Computed values

formula; symmetry; system; method; remark; harmonic wavenumber ν̃ [cm-1]; harmonic vibrational frequency (70-site supercell, single k-point) [cm-1]
tetragonal O3SrTi; I4/mcm, No. 140; oxygen vacancy next to a hydrogen interstitial defect, charge +1, Cs but nearly C2v symmetry, local vibrational mode: the 2nd highest of 3, a bend or wag of H across its bonds to Ti and Ti; r²SCAN; "the perfect host has unstable modes in r2SCAN; the H fills the vacancy; may lie within the host's longitudinal optical band"; 871; 858